Computed values

NiCr2O7 (P21/c); r²SCAN+U; density: 2.81 g/cm³; energy above competing phases: 39 meV/atom
LiGaNbN3 (P21); r2SCAN meta-GGA; density: 4.79 g/cm³; energy above competing phases: 82 meV/atom; cohesive energy: 5.10 eV/atom
silver(I) dicyanamide (AgC2N3) (P21/m, No. 11); r²SCAN+rVV10; density: 3.60 g/cm³; energy above competing phases: 412 meV/atom; cohesive energy: 5.11 eV/atom
CsTlCu2O2 (Pmmn); r²SCAN+U; density: 6.11 g/cm³; energy above competing phases: 15 meV/atom